Computed values

Calculations on Sr2Pd3Bi5 (No. 36) with r2SCAN+rVV10, with independent particles yield a film's extinction coefficient k at 193 nm of 1.90 and a film's refractive index n at 193 nm of 1.18.
With r2SCAN+rVV10, we obtain for Zn3Al2Se6 (No. 5) a formation energy of -0.91 eV per atom.
Calculations on the (310) surface of Gd2Si2O7 (Pnma) with r²SCAN yield a surface energy of 1.22 J/m².
With r²SCAN, we obtain for Zr2AgCd (No. 99) a resistivity at 300 K of a square wire 8 nm wide in r2SCAN of 39.4 μΩ cm.
With Boltzmann equation in the hybrid HSE06+D3, we obtain for Bi2Sn2Te5 (P-3m1) (remark: relaxed again to a volume 9% smaller than its try's) a ratio of the best direction's lattice thermal conductivity to the worst's at 300 K by the Boltzmann equation in HSE06 of 1.46, a share of the lattice thermal conductivity that is tunnelling between modes at 300 K by the Boltzmann equation in HSE06 of 11.54 %, a mean width of the phonons, as a share of their frequency, at 300 K by the Boltzmann equation in HSE06 of 2.00 %, a lattice thermal conductivity in HSE06 at 300 K in the worst direction of 1.52 W/(m K) and a mean lattice thermal conductivity at 300 K by the Boltzmann equation in HSE06 of 1.98 W/(m K).
With Meep, on r2SCAN, we obtain for La2InN (Cmcm) a wire-grid extinction ratio at 193 nm of 14.0 dB and a wire-grid transmittance at 193 nm of 25 %.
Calculations on Sr2BeO3 (No. 15) (temperature: 300) with Boltzmann equation in r2SCAN yield a mean lattice thermal conductivity in r2SCAN at 300 K of 2.62 W/(m K), a lattice thermal conductivity in its worst direction at 300 K by the Boltzmann equation in r2SCAN of 2.17 W/(m K), a ratio of the best direction's lattice thermal conductivity to the worst's at 300 K by the Boltzmann equation in r2SCAN of 1.58, a mean width of the phonons, as a share of their frequency, at 300 K by the Boltzmann equation in r2SCAN of 4.62 % and a share of the lattice thermal conductivity that is tunnelling between modes at 300 K by the Boltzmann equation in r2SCAN of 12.43 %.
Calculations on HfRu6P4 (P-6m2) with r²SCAN yield a root-mean-square Fermi velocity of 3.29 10⁵ m/s, a plasma frequency along a of 2.20 eV, a plasma frequency along b of 2.20 eV and a plasma frequency along c of 3.86 eV.
With r2SCAN+D4, we obtain for pilsenite (Bi4Te3) (No. 166) a shear modulus of 20 GPa and a Young's modulus of 51 GPa.
With r²SCAN, we obtain for Na2Mg2Si5O13 (No. 12) a net magnetic moment of 0.00 μB per atom.
Calculations on GdPt2Ga2 (No. 129) with r²SCAN yield a density of 12.36 g/cm³, an energy above competing phases of -27 meV/atom, a cohesive energy of 5.23 eV/atom and a states at Fermi level of 0.54 per eV per atom.
With r²SCAN, we obtain for CuIn3P2S2 (P-4m2) a shear modulus of 30 GPa and a Young's modulus of 78 GPa.